Calculated properties

With HISS, we obtain for the (001) surface plane of Mg₂SiO₄ [Fddd] (film 10.8 angstroms in thickness) (remark: doubtful: it includes the strain energy of another functional's geometry) an E_surf of 1.25 J/m².

With r2SCAN meta-GGA, we obtain for a neutral Al vacancy in Ti4Al3 [Cmmm] (28-atom cell) a mean radial displacement of the defect's first coordination shell (positive outward) of 0.002 Å and a greatest distance moved by any host atom of 0.112 Å.